DFT results

crystal, symmetry, case, method, remark, result
Ir(CH2CHCHCH2)Cp adsorbed on Ir(100), -, -, rev-vdW-DF2, -, ZPE change on adsorption -0.08 eV; adsorbate net charge from Bader charge analysis 0.15 e; adsorption-induced work function change at a coverage of one adsorbate per 1.86 nm² -1.42 eV; wavenumber of the stiffest harmonic adsorbate mode 3113 cm-1
monoclinic zirconium dioxide, -, "Ru at the Zr position (Ru_Zr), charge +1, spin 3/2, about C1 symmetry, nucleus: O with 1 Ru at 2.04 Å and 3 Zr at 2.19 to 2.34 Å, 2.04 Å from the atom with the most spin", PBEsol on HSE06 geometries, -, isotropic ¹⁷O hyperfine constant A_iso -2.81 MHz; ¹⁷O anisotropic hfi parameter (A∥ − a)/2 2.82 MHz; C_Q(¹⁷O) -3.03 MHz; local spin population from Voronoi analysis 0.096 electrons
4H-SiC, P63mc, "S on C's site next to vanadium (V, which isn't a vacancy) on Si's site, 4H polytype, charge +1, C3v symmetry, atom: the defect's S, with 3 Si and 1 V as neighbours", RPBE at r2SCAN's lattice, -, highest local vibrational mode (LVM) frequency with only this atom allowed to move 399 cm-1
amorphous gallium zinc oxide with an atomic Ga:Zn ratio of 1:1, -, "Zn atom (neighbours O at 1.91, 2.07, 2.21 and 2.24 Å; H at 1.68 Å; nearest metal Zn at 2.64 Å; 1.68 Å from the defect) at interstitial H (charge -1; as H on metal; nearest metals Zn at 1.7 Å, Zn at 1.7 Å, Ga at 2.6 Å, Ga at 3.0 Å and Zn at 3.4 Å)", LAK on r2SCAN geometries, "such values missed their lab check; a learned potential made the glass; the structure isn't a minimum in HSE06; usually not the lowest form at this charge; the sign means little, as η is near 1", C_Q(⁶⁷Zn) -18.0 MHz; η (EFG) 0.96